At the DFT-HSE06 level, orthorhombic ordered Ba0.5Sr0.5Mg2Cu2 (space group Cmmm, No. 65) shows a longitudinal speed of sound in a polycrystal of 3.752 km/s, a transverse speed of sound in a polycrystal of 1.915 km/s and an elastic Debye temperature of 222.4 K.